PdB3 (P-1) (compare: mixture) was studied in BEEF-vdW against the same mixture relaxed again, where its BEEF-vdW energy relative to the mixture of competing phases equals 46 meV atom⁻¹.